First-principles data

hexagonal Hf6IrGa2 (P-62m, no. 189) was studied in r²SCAN, where its calculated energy band gap equals 0.0 eV.
Within derived from HSE06, and from the study of doping limits (r²SCAN, against HSE06's band edges), rhombohedral Sm4Cd2PdPtO12 (R3, no. 146) is found to have a separation of the n-type and p-type Fermi-level pinning energies of 0.88 eV.
Within r²SCAN, Fe7Sn (Im-3m) is found to have a net magnetization of 2.3 μ_B/atom.
Sc4Ru3Ga (Im-3m) was studied in r²SCAN, where its net magnetization equals 0.0 μ_B/atom.